Relaxed structures from a DFT study of these cases:
- atomic S on the TiN(100) surface; 1.4 S atoms/nm²
- subsurface interstitial S under the TiN(100) surface; 1.4 S atoms/nm²

They can include metastable forms, forms that only their symmetry keeps from distorting, and reference structures, such as a clean host or a free molecule. Many lattices were held, and may come from another functional. Learned potentials proposed many of the starting structures, and made any amorphous part.

A slab (48 N, 1 S and 48 Ti atoms), relaxed in rev-vdW-DF2 with the first 32 atoms held:
97
Lattice="8.4645 0 0 0 8.4645 0 0 0 24.1" pbc="T T F"
N 0 0 5.5
Ti 2.116 0 5.5
N 4.232 0 5.5
Ti 6.348 0 5.5
Ti 0 2.116 5.5
N 2.116 2.116 5.5
Ti 4.232 2.116 5.5
N 6.348 2.116 5.5
N 0 4.232 5.5
Ti 2.116 4.232 5.5
N 4.232 4.232 5.5
Ti 6.348 4.232 5.5
Ti 0 6.348 5.5
N 2.116 6.348 5.5
Ti 4.232 6.348 5.5
N 6.348 6.348 5.5
Ti 0 0 7.616
N 2.116 0 7.616
Ti 4.232 0 7.616
N 6.348 0 7.616
N 0 2.116 7.616
Ti 2.116 2.116 7.616
N 4.232 2.116 7.616
Ti 6.348 2.116 7.616
Ti 0 4.232 7.616
N 2.116 4.232 7.616
Ti 4.232 4.232 7.616
N 6.348 4.232 7.616
N 0 6.348 7.616
Ti 2.116 6.348 7.616
N 4.232 6.348 7.616
Ti 6.348 6.348 7.616
N 0 0 9.739
Ti 2.116 0 9.722
N 4.232 0 9.737
Ti 6.348 0 9.722
Ti 0 2.116 9.722
N 2.117 2.117 9.739
Ti 4.232 2.113 9.73
N 6.348 2.117 9.739
N 0 4.232 9.737
Ti 2.113 4.232 9.73
N 4.232 4.232 9.706
Ti 6.352 4.232 9.73
Ti 0 6.348 9.722
N 2.117 6.348 9.739
N 6.348 6.348 9.739
Ti 4.232 6.352 9.73
N 2.117 0 11.816
N 6.347 0 11.816
N 0 2.117 11.816
N 4.232 2.119 11.818
N 2.119 4.232 11.818
Ti 4.232 4.232 11.797
N 6.345 4.232 11.818
N 0 6.347 11.816
N 4.232 6.345 11.818
Ti 0 0 11.881
Ti 4.232 0 11.863
Ti 2.116 2.116 11.871
Ti 6.349 2.116 11.871
Ti 0 4.232 11.862
Ti 2.116 6.349 11.871
Ti 6.349 6.349 11.871
Ti 2.116 0 13.921
Ti 6.348 0 13.921
Ti 0 2.116 13.921
Ti 4.232 2.18 13.918
Ti 2.18 4.232 13.918
Ti 6.284 4.232 13.919
Ti 0 6.348 13.921
Ti 4.232 6.284 13.919
N 0 0 13.976
N 4.232 0 13.977
N 2.116 2.116 13.976
N 6.348 2.116 13.976
N 0 4.232 13.977
N 4.232 4.232 13.954
N 2.116 6.348 13.976
N 6.348 6.348 13.976
Ti -0.001 0 15.95
Ti 4.232 0 15.942
Ti 0.001 4.232 15.942
Ti 2.124 2.123 15.954
Ti 6.34 2.125 15.954
Ti 2.124 6.341 15.954
Ti 6.34 6.339 15.955
N 2.124 0 16.106
N 6.34 0 16.106
N 0 2.124 16.106
N 4.232 2.105 16.061
N 2.105 4.232 16.062
N 6.359 4.232 16.062
N 0 6.341 16.106
N 4.232 6.359 16.062
Ti 4.23 4.231 16.511
S 4.208 4.207 18.653

A slab (48 N, 1 S and 48 Ti atoms), relaxed in rev-vdW-DF2 with the first 32 atoms held:
97
Lattice="8.4645 0 0 0 8.4645 0 0 0 24.1" pbc="T T F"
N 0 0 5.5
Ti 2.116 0 5.5
N 4.232 0 5.5
Ti 6.348 0 5.5
Ti 0 2.116 5.5
N 2.116 2.116 5.5
Ti 4.232 2.116 5.5
N 6.348 2.116 5.5
N 0 4.232 5.5
Ti 2.116 4.232 5.5
N 4.232 4.232 5.5
Ti 6.348 4.232 5.5
Ti 0 6.348 5.5
N 2.116 6.348 5.5
Ti 4.232 6.348 5.5
N 6.348 6.348 5.5
Ti 0 0 7.616
N 2.116 0 7.616
Ti 4.232 0 7.616
N 6.348 0 7.616
N 0 2.116 7.616
Ti 2.116 2.116 7.616
N 4.232 2.116 7.616
Ti 6.348 2.116 7.616
Ti 0 4.232 7.616
N 2.116 4.232 7.616
Ti 4.232 4.232 7.616
N 6.348 4.232 7.616
N 0 6.348 7.616
Ti 2.116 6.348 7.616
N 4.232 6.348 7.616
Ti 6.348 6.348 7.616
N 0 0.001 9.738
Ti 2.116 0 9.719
Ti 6.348 0.001 9.721
Ti -0.001 2.116 9.725
N 2.115 2.116 9.735
Ti 4.232 2.116 9.725
N 6.348 2.116 9.732
N 0.001 4.233 9.735
Ti 2.117 4.232 9.721
N 4.232 4.232 9.732
Ti 6.349 4.233 9.739
N 2.117 6.348 9.738
Ti 4.232 6.348 9.725
N 6.349 6.349 9.735
Ti 0.002 6.351 9.721
N 4.232 8.464 9.735
N 2.116 0 11.802
N 6.347 0.001 11.816
N 4.231 2.114 11.815
N 8.463 2.118 11.819
N 2.117 4.231 11.816
N 6.35 4.234 11.825
N 4.234 6.346 11.819
N 0.003 6.351 11.82
Ti 0.011 0.001 11.865
Ti 2.11 2.105 11.858
Ti 6.349 2.112 11.861
Ti 0.006 4.238 11.869
Ti 4.228 4.233 11.861
Ti 2.117 6.359 11.865
Ti 6.354 6.354 11.869
Ti 4.221 8.458 11.858
Ti 6.345 4.228 13.849
Ti 6.347 0.026 13.908
Ti 4.262 2.146 13.915
Ti 8.413 2.16 13.926
Ti 2.142 4.231 13.908
Ti 4.277 6.297 13.926
Ti 8.432 6.316 13.932
Ti 2.112 8.461 13.889
N 0.001 0.01 13.965
N 2.105 2.109 13.956
N 6.341 2.128 14.003
N 0.008 4.239 13.989
N 4.244 4.225 14.003
N 2.126 6.35 13.965
N 6.355 6.356 13.989
N 4.225 8.454 13.956
Ti 0.03 0.021 15.933
Ti 2.095 2.069 15.919
Ti 2.137 6.379 15.933
Ti 4.185 8.443 15.92
N 4.149 2.032 16.002
Ti 0.132 4.247 16.014
Ti 6.363 6.48 16.014
N 6.337 0.014 16.123
Ti 6.307 2.074 16.076
N 8.434 2.149 16.116
N 2.13 4.22 16.123
Ti 4.19 4.191 16.076
N 4.265 6.318 16.116
N 0.051 6.399 16.073
N 2.111 8.46 16.098
N 5.655 3.539 17.313
S 6.832 4.716 17.66

A slab (48 N, 1 S and 48 Ti atoms), relaxed in rev-vdW-DF2 with the first 32 atoms held:
97
Lattice="8.4645 0 0 0 8.4645 0 0 0 24.1" pbc="T T F"
N 0 0 5.5
Ti 2.116 0 5.5
N 4.232 0 5.5
Ti 6.348 0 5.5
Ti 0 2.116 5.5
N 2.116 2.116 5.5
Ti 4.232 2.116 5.5
N 6.348 2.116 5.5
N 0 4.232 5.5
Ti 2.116 4.232 5.5
N 4.232 4.232 5.5
Ti 6.348 4.232 5.5
Ti 0 6.348 5.5
N 2.116 6.348 5.5
Ti 4.232 6.348 5.5
N 6.348 6.348 5.5
Ti 0 0 7.616
N 2.116 0 7.616
Ti 4.232 0 7.616
N 6.348 0 7.616
N 0 2.116 7.616
Ti 2.116 2.116 7.616
N 4.232 2.116 7.616
Ti 6.348 2.116 7.616
Ti 0 4.232 7.616
N 2.116 4.232 7.616
Ti 4.232 4.232 7.616
N 6.348 4.232 7.616
N 0 6.348 7.616
Ti 2.116 6.348 7.616
N 4.232 6.348 7.616
Ti 6.348 6.348 7.616
N 6.486 2.013 9.606
Ti 4.183 2.067 9.577
N 4.129 4.37 9.606
Ti 0.029 2.12 9.718
Ti 4.236 6.377 9.718
Ti 2.116 0 9.778
N 4.249 0.001 9.775
N 2.117 2.133 9.775
N 8.434 4.231 9.792
Ti 2.114 4.26 9.751
N 6.348 6.318 9.792
Ti 8.459 6.342 9.755
N 2.109 6.365 9.779
N 0.017 8.457 9.779
Ti 6.376 8.462 9.751
Ti 6.294 4.178 9.854
N 5.069 2.953 11.065
Ti 0.032 0.004 11.942
N 2.122 0.006 11.886
N 6.376 0.022 11.899
N 8.452 2.14 11.899
N 2.139 4.26 11.899
N 4.256 6.336 11.899
N 0.032 6.381 11.887
Ti 2.12 6.38 11.942
Ti 1.932 2.146 11.955
Ti 0.051 4.293 11.965
Ti 4.221 4.421 12.05
N 6.504 4.388 12.046
Ti 6.409 6.399 11.965
Ti 4.262 8.281 11.955
S 4.139 2.023 12.082
Ti 6.537 2.105 12.05
Ti 2.16 0.044 14.012
Ti 0.035 6.384 14.028
N 0.044 0.036 14.078
N 4.274 0.019 14.13
Ti 6.379 0.053 14.052
Ti 0.043 2.169 14.078
N 2.135 2.158 14.13
N 6.406 2.158 14.131
N 0.047 4.279 14.1
Ti 2.169 4.263 14.052
N 4.274 4.29 14.131
Ti 6.38 4.264 14.07
N 2.153 6.392 14.078
Ti 4.285 6.391 14.077
N 6.396 6.396 14.1
Ti 4.303 2.187 14.303
Ti 0.05 0.027 16.058
Ti 4.267 0.032 16.115
Ti 6.406 2.145 16.131
Ti 2.149 2.151 16.116
Ti 0.055 4.293 16.084
Ti 4.261 4.29 16.131
Ti 2.143 6.398 16.058
Ti 6.409 6.404 16.084
N 2.153 0.037 16.229
N 0.045 6.394 16.228
N 6.401 0.031 16.254
N 0.047 2.158 16.256
N 2.147 4.284 16.254
N 6.406 4.29 16.264
N 4.274 6.396 16.256
N 4.272 2.155 16.409

A slab (48 N, 1 S and 48 Ti atoms), relaxed in rev-vdW-DF2 with the first 32 atoms held:
97
Lattice="8.4645 0 0 0 8.4645 0 0 0 24.1" pbc="T T F"
N 0 0 5.5
Ti 2.116 0 5.5
N 4.232 0 5.5
Ti 6.348 0 5.5
Ti 0 2.116 5.5
N 2.116 2.116 5.5
Ti 4.232 2.116 5.5
N 6.348 2.116 5.5
N 0 4.232 5.5
Ti 2.116 4.232 5.5
N 4.232 4.232 5.5
Ti 6.348 4.232 5.5
Ti 0 6.348 5.5
N 2.116 6.348 5.5
Ti 4.232 6.348 5.5
N 6.348 6.348 5.5
Ti 0 0 7.616
N 2.116 0 7.616
Ti 4.232 0 7.616
N 6.348 0 7.616
N 0 2.116 7.616
Ti 2.116 2.116 7.616
N 4.232 2.116 7.616
Ti 6.348 2.116 7.616
Ti 0 4.232 7.616
N 2.116 4.232 7.616
Ti 4.232 4.232 7.616
N 6.348 4.232 7.616
N 0 6.348 7.616
Ti 2.116 6.348 7.616
N 4.232 6.348 7.616
Ti 6.348 6.348 7.616
Ti 4.232 6.336 9.567
N 4.232 0.035 9.707
Ti 4.232 2.058 9.654
N 4.232 4.22 9.699
N 2.099 6.345 9.742
N 6.366 6.345 9.742
Ti 2.117 0.004 9.769
Ti 6.348 0.004 9.769
Ti 0 2.098 9.75
N 2.111 2.107 9.776
N 6.353 2.107 9.776
N 0 4.231 9.78
Ti 2.087 4.231 9.77
Ti 6.377 4.232 9.769
Ti 0 6.358 9.751
N 0 8.462 9.797
N 4.237 6.801 11.416
Ti 4.233 3.923 11.639
N 2.108 0.018 11.945
N 6.358 0.019 11.946
N 0 2.13 11.904
N 4.232 2.062 11.928
N 2.113 4.21 11.88
N 6.35 4.211 11.881
N 0 6.365 11.926
Ti 2.058 6.382 11.86
Ti 6.405 6.382 11.865
Ti 0 0.013 11.986
Ti 2.086 2.117 11.974
Ti 6.379 2.117 11.974
Ti 0 4.246 11.954
Ti 4.233 0.145 12.126
S 4.226 5.818 12.681
N 0.001 0.044 14.12
Ti 2.143 0.019 14.092
Ti 6.322 0.019 14.092
Ti 0.001 2.181 14.053
N 2.116 2.165 14.113
N 6.35 2.165 14.114
N 0 4.284 14.083
Ti 2.107 4.296 14.069
Ti 6.358 4.297 14.07
Ti 0 6.382 14.117
N 4.233 0.081 14.217
Ti 4.233 2.178 14.173
N 2.101 6.413 14.285
N 6.364 6.413 14.281
N 4.233 4.303 14.397
Ti 4.235 6.531 14.685
Ti 0 0.07 16.11
Ti 2.095 2.168 16.108
Ti 6.371 2.168 16.108
Ti 0.001 4.269 16.093
N 0 2.173 16.239
N 2.083 0.082 16.338
Ti 4.233 0.093 16.267
N 6.383 0.082 16.338
N 4.233 2.181 16.342
N 2.093 4.271 16.313
Ti 4.232 4.273 16.333
N 6.372 4.271 16.312
N 0 6.401 16.316
Ti 2.088 6.406 16.29
Ti 6.377 6.406 16.289
N 4.232 6.368 16.727

A slab (48 N, 1 S and 48 Ti atoms), relaxed in rev-vdW-DF2 with the first 32 atoms held:
97
Lattice="8.4645 0 0 0 8.4645 0 0 0 24.1" pbc="T T F"
N 0 0 5.5
Ti 2.116 0 5.5
N 4.232 0 5.5
Ti 6.348 0 5.5
Ti 0 2.116 5.5
N 2.116 2.116 5.5
Ti 4.232 2.116 5.5
N 6.348 2.116 5.5
N 0 4.232 5.5
Ti 2.116 4.232 5.5
N 4.232 4.232 5.5
Ti 6.348 4.232 5.5
Ti 0 6.348 5.5
N 2.116 6.348 5.5
Ti 4.232 6.348 5.5
N 6.348 6.348 5.5
Ti 0 0 7.616
N 2.116 0 7.616
Ti 4.232 0 7.616
N 6.348 0 7.616
N 0 2.116 7.616
Ti 2.116 2.116 7.616
N 4.232 2.116 7.616
Ti 6.348 2.116 7.616
Ti 0 4.232 7.616
N 2.116 4.232 7.616
Ti 4.232 4.232 7.616
N 6.348 4.232 7.616
N 0 6.348 7.616
Ti 2.116 6.348 7.616
N 4.232 6.348 7.616
Ti 6.348 6.348 7.616
N 0 0 9.75
Ti 2.117 0.011 9.727
N 4.232 0 9.743
Ti 6.347 0.003 9.732
Ti 0.011 2.117 9.727
N 2.114 2.114 9.745
Ti 4.22 2.109 9.721
N 6.348 2.114 9.737
N 0 4.232 9.743
Ti 2.109 4.22 9.721
N 4.228 4.228 9.727
Ti 6.351 4.228 9.724
Ti 0.003 6.347 9.733
N 2.114 6.348 9.737
Ti 4.228 6.351 9.724
N 6.354 6.354 9.685
Ti 6.344 6.344 11.726
N 2.12 0.003 11.84
N 6.349 0.021 11.822
N 0.003 2.12 11.84
N 4.228 2.116 11.825
Ti 6.35 2.114 11.846
N 2.116 4.228 11.825
Ti 4.216 4.216 11.836
N 6.343 4.221 11.827
N 0.021 6.349 11.822
Ti 2.114 6.35 11.846
N 4.221 6.343 11.827
Ti 0.009 0.009 11.889
Ti 4.236 0.006 11.885
Ti 2.113 2.113 11.881
Ti 0.006 4.235 11.885
Ti 6.34 0.235 13.94
Ti 4.252 2.112 13.95
Ti 6.321 4.148 13.87
N 4.168 4.168 13.921
Ti 2.112 4.252 13.95
Ti 0.235 6.339 13.94
Ti 4.148 6.321 13.87
N 0.027 0.027 14.013
N 2.118 2.118 14.002
N 6.357 2.202 14.05
Ti 8.452 2.154 13.97
N 8.463 4.258 14.04
N 2.202 6.356 14.049
S 6.485 6.484 14.022
Ti 2.154 8.452 13.97
N 4.259 8.463 14.04
N 5.633 5.633 15.168
Ti 2.122 2.122 15.974
Ti 4.288 4.288 16.009
Ti 8.429 8.429 15.984
N 2.119 0.029 16.132
Ti 4.289 0.038 16.063
N 0.029 2.119 16.132
N 4.237 2.144 16.141
Ti 6.378 2.238 16.122
N 2.144 4.237 16.141
Ti 0.038 4.289 16.063
Ti 2.238 6.377 16.122
N 6.344 0.015 16.209
N 0.015 6.343 16.209
N 6.438 4.134 16.872
Ti 6.161 6.159 16.92
N 4.135 6.437 16.871

A slab (48 N, 1 S and 48 Ti atoms), relaxed in rev-vdW-DF2 with the first 32 atoms held:
97
Lattice="8.4645 0 0 0 8.4645 0 0 0 24.1" pbc="T T F"
N 0 0 5.5
Ti 2.116 0 5.5
N 4.232 0 5.5
Ti 6.348 0 5.5
Ti 0 2.116 5.5
N 2.116 2.116 5.5
Ti 4.232 2.116 5.5
N 6.348 2.116 5.5
N 0 4.232 5.5
Ti 2.116 4.232 5.5
N 4.232 4.232 5.5
Ti 6.348 4.232 5.5
Ti 0 6.348 5.5
N 2.116 6.348 5.5
Ti 4.232 6.348 5.5
N 6.348 6.348 5.5
Ti 0 0 7.616
N 2.116 0 7.616
Ti 4.232 0 7.616
N 6.348 0 7.616
N 0 2.116 7.616
Ti 2.116 2.116 7.616
N 4.232 2.116 7.616
Ti 6.348 2.116 7.616
Ti 0 4.232 7.616
N 2.116 4.232 7.616
Ti 4.232 4.232 7.616
N 6.348 4.232 7.616
N 0 6.348 7.616
Ti 2.116 6.348 7.616
N 4.232 6.348 7.616
Ti 6.348 6.348 7.616
N 0.001 -0.001 9.735
N 4.233 0 9.738
Ti 6.348 0 9.725
Ti 0 2.115 9.738
N 2.117 2.115 9.735
Ti 4.233 2.117 9.721
N 6.348 2.117 9.732
N -0.001 4.233 9.732
Ti 2.115 4.233 9.725
N 4.231 4.233 9.735
Ti 6.347 4.233 9.726
N 2.116 6.348 9.738
Ti 4.233 6.348 9.719
N 6.348 6.349 9.735
Ti 8.464 6.349 9.721
Ti 2.118 8.462 9.72
N 6.351 0.002 11.819
N 0.002 2.115 11.824
N 4.234 2.117 11.816
N 2.114 4.23 11.819
N 6.347 4.234 11.815
N -0.001 6.347 11.816
N 4.232 6.349 11.802
N 2.119 8.461 11.819
Ti 2.123 2.11 11.869
Ti 6.344 2.116 11.862
Ti 0.001 4.236 11.861
Ti 4.225 4.243 11.858
Ti 2.127 6.348 11.865
Ti 6.338 6.354 11.857
Ti 0.005 8.459 11.869
Ti 4.234 8.455 11.864
Ti 8.46 2.121 13.847
Ti 2.083 0.031 13.932
Ti 6.393 0.051 13.926
Ti 4.258 2.119 13.908
Ti 2.064 4.189 13.926
Ti 6.379 4.204 13.916
Ti 8.462 6.323 13.908
Ti 4.228 6.353 13.888
N 4.242 0 13.965
N 2.124 2.109 13.989
N 6.36 2.125 14.003
N 4.221 4.24 13.955
N 8.457 4.22 14.004
N 2.117 6.339 13.965
N 6.34 6.36 13.955
N 0.007 8.457 13.989
Ti 4.209 4.281 15.919
Ti 2.145 6.329 15.933
Ti 6.298 6.37 15.919
Ti 4.254 8.436 15.933
Ti 2.248 2.1 16.014
N 6.264 4.317 16.003
Ti 0.013 8.334 16.015
N 6.38 0.031 16.116
N 4.245 2.126 16.124
Ti 6.302 2.161 16.074
N 2.084 4.2 16.116
Ti 8.424 4.277 16.076
N 8.453 6.336 16.123
N 4.227 6.354 16.098
N 2.166 8.413 16.071
N 7.775 2.806 17.304
S 0.486 1.63 17.663
